rock salt ErSb, holes; HSE06; Seebeck coefficient at 600 K (doping 1e+18 per cm³): -9 μV/K; Seebeck coefficient at 600 K (doping 1e+19 per cm³): -9 μV/K; Seebeck coefficient at 600 K (doping 1e+20 per cm³): -8 μV/K; Seebeck coefficient at 600 K (doping 1e+21 per cm³): 8 μV/K
orthorhombic Ba₃Al₂P₄ in Pnma, holes; r2SCAN + SOC; Seebeck coefficient at 600 K (doping 1e+18 per cm³): 672 μV/K; Seebeck coefficient at 600 K (doping 1e+19 per cm³): 474 μV/K; Seebeck coefficient at 600 K (doping 1e+20 per cm³): 280 μV/K; Seebeck coefficient at 600 K (doping 1e+21 per cm³): 105 μV/K
cubic BaZrO₃ in Pm3̄m, electrons; r2SCAN + SOC; Seebeck coefficient at 600 K (doping 1e+18 per cm³): -634 μV/K; Seebeck coefficient at 600 K (doping 1e+19 per cm³): -437 μV/K; Seebeck coefficient at 600 K (doping 1e+20 per cm³): -247 μV/K; Seebeck coefficient at 600 K (doping 1e+21 per cm³): -98 μV/K
cubic PtIn₆Ga₂O₈ in Fm3̄m, holes; r2SCAN + SOC (remark: The undoped crystal's own electrons and holes change the coefficient by 10 μV/K or more up to 10¹⁸ per cm³ at 600 K and up to 10¹⁹ at 900 K, and the second set's often at heavier doping and lower temperature too. Those values, of which some even have their sign reversed, hang on the gap, and on giving electrons and holes the same relaxation time. r2SCAN usually makes a gap too narrow. HSE06 gives these bands a gap of 1.47 eV; The holes are so heavy that they may hop rather than move in bands, which the calculation assumes); Seebeck coefficient at 600 K (doping 1e+18 per cm³): 779 μV/K; Seebeck coefficient at 600 K (doping 1e+19 per cm³): 614 μV/K; Seebeck coefficient at 600 K (doping 1e+20 per cm³): 415 μV/K; Seebeck coefficient at 600 K (doping 1e+21 per cm³): 212 μV/K